Pt4Al3Ga [Im-3m] by PET-OMat-S (machine-learned potential) (remark: doubtful: the cell and its end members may not have kept one structure) → excess enthalpy over a mechanical mixture of Pm-3m PtAl and Pm-3m PtGa 8.248 meV/atom
Pt4AlGa3 [Im-3m] by DFT-PBEsol (remark: doubtful: the cell and its end members may not have kept one structure) → excess enthalpy over a mechanical mixture of Pm-3m PtAl and Pm-3m PtGa 10.16 meV/atom